Calculated properties

compound; space group; system; functional; remark; result
PTeY2; R-3m, no. 166; -; optB88-vdW; -; E_f -1.67 eV per atom
Ag4LaMg2Sr5; I4/mmm, no. 139; -; PBEsol; -; min. optical phonon freq. at Γ (imag. as negative) 41.30 cm⁻¹
BGa2InP4; R3m, no. 160; -; HSE06; -; computed lowest direct bandgap 0.858 eV
CaGeBr4; C2/m; on the lattice of CaGeCl4; rVV10; without LO-TO splitting; maximum zone-center phonon frequency (no LO-TO splitting) 252 cm⁻¹
C2Mo3N2Ru; P-3m1, no. 164; -; optB88-vdW; -; computed Eg 0.00 eV
Fe2Pd4CuPt; Cmmm; -; r2SCAN; without LO-TO splitting; maximum zone-center phonon frequency (no LO-TO splitting) 238 cm⁻¹
Al5Ga2P4Sb3; R3m, no. 160; +1.5% biaxial strain in the (11-20) plane; PBE0+SOC; -; "computed lowest direct bandgap 0.880 eV; ΔE vs. the undeformed cell 5.142 meV per atom; average in-plane normal stress (+ tensile, − compressive) 2.265 GPa"
HgNa2Se4Sn; I-4, no. 82; -; DD-RSH-CAM; -; computed Eg 2.50 eV
Al2CuNb; P4/mmm, no. 123; -; r2SCAN; -; "density of states N(E) averaged over approximately EF ± 0.2 eV 0.258 states/eV per atom; mean Fermi speed 6.130 10⁵ m/s; G_VRH 94.73 GPa; Young's modulus (Voigt–Reuss–Hill average) 234.1 GPa; C11 257.4 GPa; C12 96.69 GPa"
Mg6S8Sn; Fm-3m, no. 225; -; PBEsol; -; static dielectric constant ε0 14.0
CsKNa2Te2; P4mm; +1.2% biaxial strain in the (110) plane; DD-RSH-CAM; -; computed lowest direct bandgap 3.489 eV
Al5Ni; P-3m1, no. 164; -; SCAN; -; computed Eg 0.00 eV